{"formula": "titanium disilicide (TiSi2)", "sg": "Fddd", "case": "0.2 at% Ti above stoichiometry, a = short axis, b = intermediate axis, c = long axis", "xc": "PBEsol + dilute-defect thermodynamics", "remark": "the same calculation in r2SCAN missed its lab check on diffusion in compounds", "effective activation energy for diffusion via Si vacancies along the b axis at 300 °C (formation + migration) [eV]": 2.38, "effective activation energy for diffusion via Ti vacancies along the b axis at 300 °C (formation + migration) [eV]": 8.05, "sum of effective formation and migration energies for Si interstitial diffusion along b at 300 °C [eV]": 3.67, "sum of effective formation and migration energies for Ti interstitial diffusion along b at 300 °C [eV]": 3.44}
{"formula": "gaseous LaEtCl2", "case": "name: dichloro(ethyl)lanthanum", "xc": "ωB97X-D3(BJ)", "zero-point vibrational energy (ZPVE) [eV]": 1.753}
{"formula": "O3 on the (001) face of fluorinated monoclinic HfO2 with 7.6 bridging F/nm²", "case": "intact molecule, surface coverage 0.95 nm^-2", "xc": "r²SCAN+rVV10", "remark": "not checked against measurements; one of several forms of this termination; the surface is metastable, as it has a lower form", "adsorbate binding energy E_b (more negative = stronger binding) [eV]": -0.79}
{"formula": "Ti_Al defect 4.4 Å beneath the Al/Ir-terminated (110) surface of IrAl", "xc": "RPBE on rescaled rev-vdW-DF2 geometries", "remark": "the same calculation in rev-vdW-DF2 missed its lab check on pure metals", "Ti_Al defect formation energy with chemical potentials from solid Ti and solid Al [eV]": 0.01}
{"formula": "H/Si(100)-(2×1) (1 ML, one H per dimer atom)", "case": "C atom (in C3CoNO4; bonded to O and Co; one of 3 alike) of reacted Co(CO)3(NO) (inserted into a surface Si-Si bond), coverage 0.85 × 10¹⁴ cm⁻²", "xc": "r²SCAN ΔSCF on r²SCAN+rVV10 geometries", "remark": "not checked against measurements; other products may be lower; less sure, as electrons probably drifted into a level that the hole pulls down", "XPS chemical shift of C 1s vs. C bonded to O and Co in the free Co(CO)3(NO) molecule [eV]": -2.34, "final-state (screening) part of the C 1s shift (relative to C bonded to O and Co in gaseous Co(CO)3(NO)) [eV]": -2.02}
{"formula": "α-quartz silicon(IV) oxide", "sg": "P3221", "case": "complex formed by a substitutional magnesium impurity at the silicon site and a substitutional carbon impurity at the silicon site (Mg_Si–C_Si), charge -2, atom: O with 1 C at 1.28 Å and 1 Mg at 1.93 Å, 1.3 Å from the defect", "xc": "r²SCAN ΔSCF", "remark": "such values missed their lab check", "O 1s binding energy shift with respect to the pristine bulk [eV]": -3.12, "O 1s BE shift due to initial-state effects, relative to the perfect lattice [eV]": -3.07, "final-state relaxation contribution to the O 1s BE shift from the perfect-lattice value [eV]": -0.05}
{"formula": "dissociation AlH2(Me-amd)* → AlH2* + Me-amd* on the Al/Ni-terminated NiAl(110) surface", "case": "Me-amd: N,N'-dimethylacetamidinate", "xc": "rev-vdW-DF2", "remark": "this method puts whole depositions too far uphill", "reaction energy for separately adsorbed reactants and products [eV]": 0.60}
{"formula": "the gas-phase reaction Zr(tBu)Cl3 → ZrHCl3 + Me2C=CH2", "xc": "PBE0-D3(BJ)", "remark": "not checked against measurements", "ΔH(298 K) of reaction [kJ mol⁻¹]": 131.8, "ΔS of reaction at T = 298 K and p = 1 bar [J/(mol K)]": 165}